MoWO6 (Fm-3m), 1 + 1 superlattice by LAK → calculated electronic band gap 0.63 eV
anatase-type ZrO2 (I41/amd) by HSE06@PBE → calculated electronic band gap 5.89 eV [measured: ZrO2 (phase not stated): band gap 5.8 eV (indirect)]
molybdenum diselenide (MoSe2), 2D slab, two layers, parallel, Se over a hollow by PBE+D3(BJ) → calculated electronic band gap 1.10 eV
A-type yttrium oxide by PBE → calculated electronic band gap 4.15 eV [measured: Y2O3 (Ia-3): band gap 5.6 eV (approximate)]
tin disulfide (SnS2), 2D slab, two layers, turned 180°, S over S by optB88-vdW → calculated electronic band gap 1.36 eV
thallium(I) oxide (Tl2O), 2D slab, two layers, turned 180°, Tl over a deeper Tl by HSE06@PBE → calculated electronic band gap 1.30 eV
Hf3Zr3AlSn (R3), 1 + 1 superlattice by r2SCAN → calculated electronic band gap 0.00 eV
Hf2S2TeSe (P3m1), 4 + 4 superlattice by PBE+D3(BJ) → calculated electronic band gap 0.00 eV
In2GaP2As (Imm2) by GW (G0W0@PBEsol) → calculated electronic band gap 0.86 eV
SnBiSbS4, sheet by PBE0@PBE → calculated electronic band gap 1.51 eV
InAlP2 (Pmc21) by LDA → calculated electronic band gap 1.37 eV [measured: Al0.5In0.5P (alloy, F-43m): smallest direct gap 2.61 eV (film, 6e+17 carriers per cm³, p-type cladding layer in laser structure, photoreflectance)]
cadmium bromide (CdBr2), 2D slab, two layers, parallel, Br over a deeper Br by PBE+D3 → calculated electronic band gap 3.02 eV
PdRuNi2Ge2Si2 (Pm), 2 + 2 superlattice by r2SCAN+rVV10 → calculated electronic band gap 0.00 eV
Sr2BiTaO6 (Amm2) by HSEsol → calculated electronic band gap 4.44 eV
Nb2MoWS2Se6 (Pmm2), 1 + 1 superlattice by r2SCAN+rVV10 → calculated electronic band gap 0.00 eV
indium monoselenide (InSe), 2D slab by HSE06@PBE → calculated electronic band gap 2.32 eV
CdSiSeTe2, sheet, two layers, turned 180°, Te over Te by rSCAN → calculated electronic band gap 0.00 eV
TiReS2Te2 (P3m1) by r2SCAN+rVV10 → calculated electronic band gap 0.00 eV
K2Cu2MnCdS4 (P-4m2), 1 + 1 superlattice by PBEsol → calculated electronic band gap 0.32 eV
Ba2TiRuO6 (P4/mmm) by PBEsol → calculated electronic band gap 0.00 eV
Fe2Pt4CuNi (P4/mmm), 1 + 1 superlattice by PBE (remark: not the ground state) → calculated electronic band gap 0.00 eV
NiPtFe2 (P4/mmm), 2 + 2 superlattice by LDA (VWN) → calculated electronic band gap 0.00 eV
Na2BiSbS3Te (Cm), 3 + 3 superlattice by LDA → calculated electronic band gap 0.71 eV
ScAlB2N4 (P3m1), 1 + 1 superlattice by HSE06 → calculated electronic band gap 3.11 eV
hexagonal InGaO3 (P63/mmc) by GW (G0W0@PBE) → calculated electronic band gap 3.19 eV [measured: InGaO3 (β-Ga2O3 type, C2/m): band gap 3.3 eV (approximate)]
alpha-SnS (Pnma) by GW (G0W0@PBE) → calculated electronic band gap 1.05 eV [measured: band gap 1.1 eV (herzenbergite, indirect)]
Pd2AgSn (Fm-3m) by r2SCAN → calculated electronic band gap 0.00 eV
Li2HfV (Pmmm) by MS2 → calculated electronic band gap 0.00 eV
Fe2PtB3 (Cmcm) by LDA (remark: not the ground state) → calculated electronic band gap 0.00 eV
molybdenum ditelluride (MoTe2), 2D slab, two layers, parallel, Te over a hollow by r2SCAN → calculated electronic band gap 1.13 eV
WMoSeSTe2 (P3m1), 1 + 1 superlattice by HSE06@PBE → calculated electronic band gap 0.83 eV
InGaSeTe, sheet, two layers, turned 180°, Se over In by LDA (remark: doubtful: the gap is so narrow that the bands may be crossed or inverted) → calculated electronic band gap 0.13 eV